amorphous In-Ga-Zn oxide (In:Ga:Zn = 2:3:1), In atom (with a share of the trapped electrons; neighbours O at 2.06, 2.14 and 2.15 Å; nearest metal In at 2.84 Å; 1.44 Å from the defect) at an O vacancy (charge 0; the missing O was bonded to 3 In; nearest metals In at 1.4 Å, In at 2.1 Å, In at 2.2 Å, Ga at 3.1 Å and Zn at 3.3 Å) by r²SCAN ΔSCF (remark: not checked against measurements; a learned potential made the glass) → core-level In 3d binding-energy shift (relative to its element's mean in the defect-free film) -0.54 eV
bare Ti(0001) substrate, ordered monolayer of the amine C12H27N (R-NH2 → RNH2*, R = dodecyl), 5.39 molecules/nm², 2 per cell by rev-vdW-DF2 (remark: not checked against measurements; r2SCAN+rVV10's magnetism here may be an artefact) → work function of the uncoated surface 4.56 eV
OH-functionalized amorphous SiO2 (4.1 groups/nm²), reaction O-H* + O-Al(OMe)2* → (O)2Al(OMe)* + MeOH (later ligand exchange; following O-H* + Al(OMe)3 → O-Al(OMe)2* + MeOH; the grafted Al is bonded to one O and one OH of the surface), in-plane supercell area of 1.45 nm² by transition-state theory on HSE06-D3(BJ)//r²SCAN+rVV10 with a ωB97M-V cluster correction (remark: r2SCAN+rVV10 missed its lab check on barriers; one patch of a glass that a learned potential made; the products lie above the transition state) → log10 of the rate constant of crossing the barrier in s⁻¹ (100 °C) 11.7, log10 of the rate constant of crossing the barrier in s⁻¹ (200 °C) 11.9, log10 of the rate constant of crossing the barrier in s⁻¹ (300 °C) 12.1
rutile SnO2(110) hydroxylated to 4.7 terminal OH and 4.7 bridging OH per nm², surface O atom (bonded to 2 Sn, and to Ga of the adsorbate; 0.7 Å below the adsorbate-free surface's top heavy atom) beside the adsorbed product of the step O-GaEt2* + H2O → O-GaEt(OH)* + C2H6 (earlier: GaEt3 binds at O-H and loses Et as C2H6), areal coverage of 0.78 per square nanometer by PBEsol ΔSCF on r²SCAN+rVV10 geometries (remark: its lab check passed, but had no case like this; the product may have lower forms) → core-level O 1s binding energy (from the vacuum level of the adsorbate-free surface, calibrated to one measured line) 536.12 eV, core-level O 1s binding-energy shift (relative to the substrate's own line) 0.18 eV
isolated Hf atom on free-standing monolayer 1H-MoS2 with one Re-for-Mo substitution by rev-vdW-DF2 on r²SCAN+rVV10 geometries (remark: the same calculation in r2SCAN+rVV10 missed its lab check; a lower state that displaces an atom of the sheet isn't counted) → binding energy (at its deepest site, against the free atom, positive if bound) 4.33 eV, energy relative to an adatom on the pristine sheet (at its deepest site) -1.71 eV
aqueous oxidation of the Si-Si bond of SiH(OSiH3)(SiH3)-SiH3 (a cluster model of silicon's native oxide) by peracetic acid with HF, 3 extra explicit H2O, preassociated etchant at 1 mol/L, multistep oxidation by ωB97M-V/SMD//B3LYP-D4 (remark: this method missed its lab check) → Gibbs energy barrier at 25 °C (largest rise from the reactants or any minimum reached first) 92.1 kJ/mol, log10 of the Eyring rate per bond in s⁻¹ (25 °C, 1 mol/L of preassociated etchant) -3.3
SiH2I2(ads) → SiH2I(ads) + I(ads) on Si-terminated CoSi2(111), CO-precovered at 3.6 nm⁻², in-plane cell area 1.12 nm² by r²SCAN+rVV10//rev-vdW-DF2 (remark: not checked against measurements) → reaction energy (each species adsorbed separately) -1.01 eV
fluorinated wz-ZnO(10-10), 11.9 F nm⁻², ligand transfer F* + SiBr(CH3)3 → Br* + SiF(CH3)3, which hands Br to a top Zn atom (originally bonded to 4 F and 1 O), surface area of 1.34 nm² per cell by HSE06-D3(BJ)//r²SCAN+rVV10 (remark: not checked against measurements; the surface is metastable, as it has a lower form) → adsorption energy before reaction (negative if bound) -0.80 eV, reaction energy (from the separated reactants to the separated products) -1.16 eV, reaction energy (from the separated reactants to the adsorbed products, before desorption) -1.25 eV, desorption energy of the gaseous product 0.09 eV
cubic AlNb3 (Pm-3n), freestanding nanowire (growth direction [100], diameter 1.02 nm), wire stoichiometry Al6Nb18, 24 atoms in the 1D unit cell by r2SCAN meta-GGA (remark: magnetic here, unlike the bulk, perhaps spuriously) → largest atomic magnetic moment 0.48 μB, lowest atomic magnetic moment (negative if opposed to the largest) -0.18 μB, net sum of the atomic magnetic moments (per 24-atom cell) 2.23 μB
amorphous gallium zinc oxide with an atomic Ga:Zn ratio of 5:1, O atom (bonded to 3 Ga; 2.63 Å from the defect) at an O vacancy (charge +2; the missing O was bonded to 3 Ga; nearest metals Ga at 1.5 Å, Ga at 2.0 Å, Ga at 2.8 Å, Ga at 3.0 Å and Ga at 3.4 Å) by r2SCAN meta-GGA (remark: such values missed their lab check; a learned potential made the glass) → quadrupole coupling C_Q of ¹⁷O 4.68 MHz, field-gradient asymmetry η 0.40
amorphous indium gallium oxide with an atomic In:Ga ratio of 1:2, O atom (neighbours Ga at 1.88 Å (which has 4 O), Ga at 1.96 Å (6 O), Ga at 2.12 Å (4 O), In at 2.24 Å (6 O); 2.52 Å from the defect) at an O vacancy holding two H (charge 0; as two H on metals; the missing O was bonded to 3 Ga; nearest metals Ga at 1.9 Å, Ga at 2.3 Å, Ga at 2.4 Å, Ga at 2.9 Å and Ga at 3.0 Å) by r²SCAN ΔSCF (remark: not checked against measurements; a learned potential made the glass) → core-level O 1s binding-energy shift (relative to its element's mean in the defect-free film) -0.08 eV
rutile GeO2, tin at an interstitial site (Sn_i), at the lowest point of the migration energy curve by r2SCAN meta-GGA (remark: not checked against measurements) → lowest principal value of the elastic dipole (positive if it expands the crystal) (charge +4, Fermi level at the valence band top) 36.7 eV, middle principal value of the elastic dipole (positive if it expands the crystal) (charge +4, Fermi level at the valence band top) 37.6 eV, highest principal value of the elastic dipole (positive if it expands the crystal) (charge +4, Fermi level at the valence band top) 60.7 eV